First-principles data

Calculations on an antiparallel bilayer of GaS on H-MoTe2 in AbA AccA stacking (stacking listed bottom to top, anions in uppercase, layers strained to a common in-plane lattice constant) with optB86b-vdW (remark: not checked against measurements; sensitive to the choice of valence shells) yield an energy relative to AbA BaaB stacking of 71.31 meV per unit cell and a vertical distance between the nearest atomic planes of adjacent layers of 3.930 Å.